Within r2SCAN, a Ge2 O6 Sn1(001) slab in C2/c (10.6 Å thick) is found to have a mean distance to the nearest neighbour of 1.791 Å, a distance between the film's outermost nuclei of 9.577 Å and a shortest distance between two atoms of 1.719 Å.

Within r2SCAN+D3(BJ), a sheet of In6Se5S in Cm (2 layers) (remark: doubtful) is found to have an electron affinity of 4.38 eV.

A neutral silicon-on-tin antisite defect (Si_Sn) in Ge3 Si2 Sn1 in Imm2 (30-atom supercell) was studied in PBE, where its mean outward shift of the defect site's first shell of neighbours equals -0.181 Å and its largest shift of a host atom equals 0.185 Å.

Within PBE, Zn substituting for Au in NaAuF4 in I4/mcm (1 in 4) is found to have a lattice constant a of 5.709 Å, a lattice constant c of 10.61 Å, a mean distance from the doped site to its 4 nearest neighbours of 1.888 Å and a change in volume per atom of -2.897 %.

ordered W0.25Mo0.75S1.25Se0.75 in Pm was studied in rev-vdW-DF2, where its theoretical band gap equals 0.80 eV.

Within PBE, a D019 Fe3Ge(0001) slab in P6_3/mmc (4.2 Å thick) is found to have a density of states within about 0.2 eV of the Fermi level of 1.015 states/eV per atom, a spin polarisation near the Fermi level of -42.19 % and a largest spin moment on one atom of 2.241 μB.

An ultrathin sheet of BAs (boron monoarsenide) in P-6m2 (1 monolayer) was studied in r2SCAN, where its ionization potential equals 5.12 eV.

Experiment gives In (I4/mmm) a mean surface energy of 0.674 J/m² (high temperature, near melting point). Within PBEsol, the (100) facet of In (indium metal) in I4/mmm (11.5 Å thick) is found to have a surface energy of 0.58 J/m².

When Si0.5Ge0.5 (alloy, amorphous) is measured, the optical gap is 1.43 eV (film, hydrogenated a-Si,Ge:H, about 50 at.% Ge, magnetron sputtered, Tauc plot). Within r2SCAN+rVV10, zinc-blende SiGe in F-43m is found to have a theoretical widest gap near the Fermi level of 0.792 eV and a theoretical gap between filled and empty levels of 0.792 eV.

As measured, bulk MoGe2 (phase not stated) has a band gap of 0 eV (metallic, no gap). The (001) surface of MoGe2 in Pnma (4.3 Å film) was studied in LDA, where its theoretical band gap equals 0.00 eV.

Within HSE06, an ultrathin sheet of O4 Pb1 Sn3 in Pmm2 (2-layer stack) (remark: doubtful) is found to have an ionization potential of 5.43 eV.

Within RPBE, Ta1 Ti1 W2 in P-3m1 (remark: doubtful: it includes the strain energy of another functional's geometry) is found to have a formation energy of -0.01 eV per atom.